DFT results

When Rb2Ca2SbBi (P4mm) is calculated with r2SCAN, the static dielectric constant ε0 is 10.9.
When tetragonal Mg2Cd2ZnSe5 (I-4m2, no. 119) is calculated with PET-MAD-S 1.6 (machine-learned potential), the V/N is 26.5 Å³ per atom.